DFT results

crystal & method & Zr-H distance (new bond in the first product) [Å] & Zr-H Mayer bond order (new bond in the first product) & Hirshfeld charge on the Zr in the first product [e] & Al-Cl distance (new bond in the second product) [Å] & Al-Cl Mayer bond order (new bond in the second product) & Hirshfeld charge on the Al in the second product [e] \\
\hline
the gas-phase ligand exchange ZrH2Cl2 + AlH3 → ZrH3Cl + AlH2Cl & ωB97X-D3(BJ) & 1.84 & 0.96 & 0.70 & 2.10 & 1.18 & 0.52 \\